DFT results

DFT (r2SCAN) gives the 119Sn Mössbauer spectrum of Eu2Au2Sn5 (space group P21/m) an average isomer shift relative to CaSnO$_3$ or SnO$_2$ of 2.31 mm/s.
r2SCAN+rVV10 gives Sn-119 Moessbauer spectrometry of Sn$_4$As$_3$ (space group R-3m) an average isomer shift relative to CaSnO$_3$ or SnO$_2$ of 2.76 mm/s.
r2SCAN+rVV10 predicts that the 119Sn Mössbauer spectrum of C10H8N2O7P2Sn3 (space group P-1) has an average isomer shift relative to CaSnO$_3$ or SnO$_2$ of 2.95 mm/s.
DFT (r2SCAN) predicts that the 119Sn Mössbauer spectrum of Ca2Pd4AuSn3 (space group P-4m2) has an average isomer shift relative to CaSnO$_3$ or SnO$_2$ of 1.84 mm/s.
DFT (r2SCAN) gives Sn-119 Moessbauer spectrometry of Ca$_2$PdPt$_3$Sn$_4$ (space group P-4m2) an average isomer shift relative to CaSnO$_3$ or SnO$_2$ of 1.65 mm/s.
DFT (r2SCAN) predicts that the 119Sn Mössbauer spectrum of La8Sn5Te (space group I-4) has an average isomer shift relative to CaSnO$_3$ or SnO$_2$ of 1.91 mm/s.
r2SCAN+rVV10 predicts that Sn-119 Moessbauer spectrometry of Ba$_3$Sn$_4$P$_6$ (space group P2$_1$/m) has an average isomer shift relative to CaSnO$_3$ or SnO$_2$ of 1.69 mm/s.
DFT (r2SCAN) predicts that Sn-119 Moessbauer spectrometry of ZrCo$_6$Sn$_6$ (space group P6/mmm) has an average isomer shift relative to CaSnO$_3$ or SnO$_2$ of 1.65 mm/s.
r2SCAN+rVV10 predicts that the 119Sn Mössbauer spectrum of BaSn2O2(OH)2 (space group P21/m) has an average isomer shift relative to CaSnO$_3$ or SnO$_2$ of 2.26 mm/s.
DFT (r2SCAN) predicts that Sn-119 Moessbauer spectrometry of Sr$_2$MnPt$_4$Sn$_3$ (space group P-4m2) has an average isomer shift relative to CaSnO$_3$ or SnO$_2$ of 1.64 mm/s.
DFT (r2SCAN) predicts that Sn-119 Moessbauer spectrometry of Sr$_2$PtSn$_2$ (space group C2/m) has an average isomer shift relative to CaSnO$_3$ or SnO$_2$ of 1.96 mm/s.
DFT (r2SCAN) predicts that Sn-119 Moessbauer spectrometry of LiDySn (space group P6$_3$mc) has an average isomer shift relative to CaSnO$_3$ or SnO$_2$ of 1.74 mm/s.